DFT results

When a surface Rh atom (bonded to 9 Rh, and to Si of the adsorbate; 0.1 Å above the adsorbate-free surface's top heavy atom) beside the adsorbed product of the step SiMe3(NMe2) → SiMe3* + NMe2* on bare Rh(111) (coverage 1.01 per nm²) is calculated with RPBE ΔSCF on r2SCAN+rVV10 geometries (remark: its lab check passed, but had no case like this; the product may have lower forms), the Rh 3d5/2 core-level binding energy (CLBE, Fermi-level reference, aligned to one measured peak) is 306.99 eV and the XPS chemical shift of Rh 3d5/2 from the substrate component is -0.23 eV.